Calculated properties

CaHfO3 (R-3), partner: Ru(0001)
functional: DFT-r2SCAN
work of adhesion to Ru(0001) by r2SCAN: 0.36 J/m²
wetting ratio with Ru(0001) by r2SCAN: 0.06
energy of the interface with Ru(0001) by r2SCAN: 3.43 J/m²

cubic HfO2 (Fm-3m)
functional: DFT-r2SCAN
work of adhesion to Ru(0001) by r2SCAN: 0.85 J/m²
energy of the interface with Ru(0001) by r2SCAN: 3.06 J/m²
wetting ratio with Ru(0001) by r2SCAN: 0.15